* trigonal ZnCd2S2Se (P3m1, #156), +3.6% uniaxial strain along [11-20], other dimensions held: Stillinger-Weber (force field) total energy per atom referenced to zero strain 11.47 meV/atom, uniaxial normal stress (compression negative) 4.094 GPa
* Sr2Hf2Pb2Bi (Cc), +4.5% shear strain between [001] and [010]: PET-OMAD-S (machine-learned potential) total energy per atom referenced to zero strain 2.527 meV/atom, shear stress 0.622 GPa
* GaP, +1.6% biaxial strain in the (001) plane: MACE-MPA-0 (machine-learned potential) total energy per atom referenced to zero strain 3.963 meV/atom, mean in-plane stress (negative in compression) 1.890 GPa
* cristobalite-type BPO4 (I-4, #82), +0.75% biaxial strain in the (001) plane: MACE-MPA-0+D3(BJ) (machine-learned potential) total energy per atom referenced to zero strain 0.259 meV/atom, mean in-plane stress (negative in compression) 0.518 GPa
* WSeTe, atomically thin sheet, +2.4% biaxial strain in its plane: Stillinger-Weber (force field) total energy per atom referenced to zero strain 14.69 meV/atom, average in-plane stress (tensile positive) 2.765 N/m
* tetragonal ZnAuMn2 (P4/mmm, #123), +1.5% uniaxial strain along [110]: SevenNet-0 (machine-learned potential) (remark: not the ground state) total energy per atom referenced to zero strain 0.901 meV/atom, uniaxial normal stress (compression negative) 1.235 GPa
* trigonal Zn3CdS2Se2 (P3m1, #156), +2.4% uniaxial strain along [1-100]: GGA-PBE total energy per atom referenced to zero strain 2.575 meV/atom, uniaxial normal stress (compression negative) 1.579 GPa
* tetragonal TiZrBa2O6 (P4/mmm, #123), +1% biaxial strain in the (001) plane: GGA-PBE total energy per atom referenced to zero strain 2.534 meV/atom, mean in-plane stress (negative in compression) 3.038 GPa
* rhombohedral Sn2AlLiO6 (R3, #146), +2.4% biaxial strain in the (0001) plane, other dimensions held: SevenNet-l3i5 (machine-learned potential) total energy per atom referenced to zero strain 14.03 meV/atom, mean in-plane stress (negative in compression) 8.190 GPa
* rhombohedral Zn3Cd5SSe7 (R3m, #160), -3.6% biaxial strain in the (0001) plane: GGA-PBEsol total energy per atom referenced to zero strain 21.36 meV/atom, mean in-plane stress (negative in compression) -3.686 GPa
* monoclinic SiGe (Pm, #6), -0.8% uniaxial strain along [010]: Tersoff (force field) total energy per atom referenced to zero strain 0.589 meV/atom, uniaxial normal stress (compression negative) -1.125 GPa
* orthorhombic Sn2Zn2Au (Ccc2, #37), +1.5% uniaxial strain along [010], other dimensions held: GGA-PBE (remark: doubtful) total energy per atom referenced to zero strain 1.101 meV/atom
* ScAlO3 (Cm), -1% biaxial strain in the (100) plane: SevenNet-l3i5+D3(BJ) (machine-learned potential) total energy per atom referenced to zero strain 1.070 meV/atom, mean in-plane stress (negative in compression) -1.631 GPa
* orthorhombic TiZrO4 (Pmmm, #47), +1% uniaxial strain along [001]: PET-MAD-S 1.6 (machine-learned potential) total energy per atom referenced to zero strain 1.348 meV/atom, uniaxial normal stress (compression negative) 3.694 GPa
* NbReS2Te2, atomically thin sheet, +2.4% biaxial strain in its plane: GGA-PBE total energy per atom referenced to zero strain 13.93 meV/atom, average in-plane stress (tensile positive) 2.670 N/m
* monoclinic Sn4S5Se3 (Cm, #8), -3% biaxial strain in the (001) plane: GGA-PBEsol total energy per atom referenced to zero strain 13.81 meV/atom, mean in-plane stress (negative in compression) -3.169 GPa